First-principles data

HSE06 hybrid DFT run on diamond cubic Si, substitutional Al atom complexed with a substitutional Al atom, charge -1, spin 1/2, about D3d symmetry, nucleus: Si with 4 Si at 2.36 Å, 4.37 Å from the atom with the most spin, mean of 6 alike (remark: the isotropic part lacks core polarization) finished: isotropic ²⁹Si hyperfine coupling a = 1.57 MHz, axial ²⁹Si hyperfine coupling b (A∥ = a + 2b) = -0.16 MHz